With r²SCAN+rVV10, we obtain for the etch step CH3Cl(g) → CH3 (on 1 O) + Cl (on 1 Ge) (CH3Cl breaking its C-Cl bond) on clean rutile-type GeO2(110) (1.07 nm² cell) (remark: sensitive to the slab's thickness) a scissile Cl–C bond length in the transition structure of 2.57 Å and a TS imag. freq. (lower limit) of 477 cm-1.